RPBE//rev-vdW-DF2 predicts that the reaction TiF₄* + SiI₃* → TiF₃* + SiFI₃* on Si/Ti-terminated C54-TiSi₂(131) (axes a < b < c) (remark: only an estimate, as no saddle converged) has a barrier height from the separately adsorbed reactants of 1.76 eV. optB88-vdW//rev-vdW-DF2 predicts that fluorine-assisted abstraction Si₂H₆* + F* → SiH₃SiH₂* + HF* on Ru(0001) precovered with 11.8 F per nm² (cell cross-section 1.02 nm^2) (remark: the same calculation in rev-vdW-DF2 missed its lab check on clean surfaces' barriers; it may split as it lands; only an estimate, as no saddle converged) has a barrier height from the separately adsorbed reactants of 0.85 eV.